Computed values

1. Cd2SnBr6, sheet, on the lattice of Mg2SnBr6: LDA+U CBM depth below vacuum 4.1 eV
2. AuI, sheet: HSE06 CBM depth below vacuum 2.6 eV
3. WO2, sheet: LDA CBM depth below vacuum 5.1 eV
4. HfTiAs2Br2, 2D form, isotropic in-plane strain of +1%: HSE06 (remark: doubtful) CBM depth below vacuum 3.5 eV
5. HfSn3S8, 2D form: HSE06@PBE CBM depth below vacuum 5.5 eV
6. Ge2SeTe, 2D form: LDA CBM depth below vacuum 4.0 eV
7. Ti4SeS7, 2D form, ε = +1.5% along the shortest lattice translation, zero transverse strain: PBE (remark: doubtful: the cells may differ in a second way, such as a distortion that only some of them made, so their differences needn't come from the stated change) CBM depth below vacuum 5.6 eV
8. platinum(IV) selenide, 2D form, uniaxially strained in-plane by -1.2%, normal to a shortest lattice vector: PBEsol (remark: doubtful: the k-points may have missed a band edge, or a crossing of bands) CBM depth below vacuum 4.3 eV
9. InSbSTe2, 2D form: LAK (remark: doubtful) CBM depth below vacuum 5.2 eV
10. Sb2Se2Te, sheet, -0.8% biaxial strain in its plane: LDA (remark: doubtful) CBM depth below vacuum 4.8 eV
11. GeS, sheet, on the lattice of GeSe: PBEsol CBM depth below vacuum 3.6 eV
12. molybdenum(IV) selenide, 2D form, uniaxially strained in-plane by +1%, normal to a shortest lattice vector: PBEsol CBM depth below vacuum 3.9 eV